DFT results

Compound; Symmetry; Case; lab value; Functional; Remark; Result
Pd4Au; Fmmm; -; -; r²SCAN; -; calculated band gap 0.0 eV
In2AlGaSSe3; Cm; -; -; r2SCAN+D3(BJ)-ATM+SOC; -; volume per atom 26 Å³ per atom
magnesium telluride (MgTe); Fm3̄m, #225; +0.5% isotropic strain within the (001) plane; -; GGA-PBEsol; -; "E_strain 0.321 meV atom⁻¹; mean in-plane normal stress in the tension-positive convention 0.542 GPa"
MnCu2SiS4; Pmn21; -; -; PBEsol+SOC; -; total magnetic moment per atom 0.6 μB/atom
KInCl3; R3; -; -; r²SCAN; -; "minimum optical phonon frequency ω_min at the Γ point (imaginary modes negative) 50.97 cm-1; average ε∞ 3.119; directionally averaged long-wavelength refractive index 1.766"
MoRu₃Si₂; P4/mmm, #123; -; -; HSE06; -; minimum optical phonon frequency ω_min at the Γ point (imaginary modes negative) 43.61 cm-1
MnAu₅; P6̄2m, #189; -; -; MACE-MPA-0 (machine-learned potential); -; minimum optical phonon frequency ω_min at the Γ point (imaginary modes negative) 45.46 cm-1
Cs₂CdSnI₆; Fm3̄m, #225; -; -; WC; -; average electron effective mass 0.18 m_0
Cd₂Zn₃SSe₄; R3m, #160; -3% isotropic strain within the (112̄0) plane; -; HSE06; -; "calculated Eg^dir 1.842 eV; E_strain 14.47 meV atom⁻¹; mean in-plane normal stress in the tension-positive convention -3.122 GPa"
rhombohedral bismuth ferrite; -; -; BiFeO3 (perovskite): saturation moment per atom 0.01 μB (in a saturating field, 5 K, weak ferromagnetism of canted antiferromagnet, epitaxial film, SQUID magnetometry); LDA; -; total magnetic moment per atom 0.0 μB/atom
Sb₂S₂Te; R3̄m, #166; +0.75% isotropic strain within the (0001) plane; -; PBEsol+D3; -; calculated Eg^dir 0.448 eV
Ba₂NF; R3̄m, #166; +0.8% isotropic strain within the (0001) plane; -; BLYP; -; "E_strain 1.018 meV atom⁻¹; mean in-plane normal stress in the tension-positive convention 0.823 GPa"
Rh₂AlSi₂; P3̄m1, #164; -; -; HSE06; without LO-TO splitting; highest Γ-point phonon frequency 386 cm-1
RhPdCu₆; P4/mmm, #123; -; -; PET-OMat-S (machine-learned potential); without LO-TO splitting; highest Γ-point phonon frequency 236 cm-1
NaLi₂BiBr₆; R3̄, #148; -; -; MS1; -; calculated band gap 3.7 eV
YNiAuZn; R3m, #160; -; -; GGA-PBEsol; -; "C13 72.84 GPa; C33 113.4 GPa; C44 35.92 GPa; Poisson's ratio (Voigt–Reuss–Hill average) 0.341; polycrystalline longitudinal sound velocity 3.925 km s⁻¹; polycrystalline transverse sound velocity 1.928 km s⁻¹"
V₂SSe₂Te; P3m1, #156; -; -; rVV10; -; minimum optical phonon frequency ω_min at the Γ point (imaginary modes negative) 23.17 cm-1
Ga₂PSb; I4̄2d, #122; -; -; LDA; -; E_form -0.2 eV atom⁻¹
PtSSe; C2/m; +1.2% biaxial strain in the (100) plane; -; HSE06+D3(BJ); -; "calculated Eg^dir 1.440 eV; E_strain 3.864 meV atom⁻¹; mean in-plane normal stress in the tension-positive convention 2.538 GPa"
AuGeBi; P3m1, #156; -; -; HSE06; -; E_form 0.1 eV atom⁻¹
NiSnSb; Pmn2₁, #31; -; -; r²SCAN; -; volume per atom 21 Å³ per atom
V₃Mo₂; I4/mmm, #139; -; -; HSE06; -; volume per atom 14 Å³ per atom
GaNbO4; F-43m; -; -; HSE06; -; minimum optical phonon frequency ω_min at the Γ point (imaginary modes negative) 37.37 cm-1
MoIr₃; P6₃/mmc, #194; -; -; GGA-PBEsol; -; resistivity ρ at 300 K 14 micro-ohm cm
In₇As₂P₅; R3m, #160; -; -; r²SCAN; -; average electron effective mass 0.05 m_0
Al₃As₂Bi; Imm2, #44; -; -; r²SCAN; -; E_form -0.4 eV atom⁻¹
SrSnHgO₂Br₂; Cm, #8; -; -; GGA-PBEsol; -; "Voigt–Reuss–Hill shear modulus 16.59 GPa; Young's modulus E in the Hill approximation 43.52 GPa; Poisson's ratio (Voigt–Reuss–Hill average) 0.312; polycrystalline longitudinal sound velocity 3.083 km s⁻¹; polycrystalline transverse sound velocity 1.612 km s⁻¹"
Ag₂CdGeTe₄; I4̄2m, #121; -; -; rev-vdW-DF2; -; volume per atom 32 Å³ per atom
AlB₂N₃; I4̄m2, #119; pressure: 1.5 GPa; -; HSE06; -; calculated Eg^dir 5.011 eV
PoTeCl₂; C2/m, #12; -; -; r2SCAN+D3(BJ); doubtful; harmonic mean of the directional hole effective masses 0.533 m_0
Zr2CN; Pmma; -; -; BEEF-vdW; -; electronic density of states near the Fermi level (within about 0.2 eV) 0.398 states/eV per atom
Ti2WMoS2Se6; Pmm2; -1% biaxial strain in the (010) plane; -; v2-sregTM; -; electronic density of states near the Fermi level (within about 0.4 eV) 0.532 states/eV per atom